First-principles data

Pt4Mn in C2/m, #12 | r2SCAN meta-GGA | absolute value of the spin moment μ_S at the Mn site (SOC included): 4.06 μB
ScRhCuZn in I-4m2 | r2SCAN meta-GGA | 450 nm reflectance: 48 % | 550 nm reflectance: 50 % | 633 nm reflectance: 49 % | 650 nm reflectance: 50 %
NaScF4 in P31 | r2SCAN meta-GGA | bulk modulus K: 66 GPa
RbScSiO4 in P21/m | r2SCAN meta-GGA | average volume per atom: 14.9 A^3/atom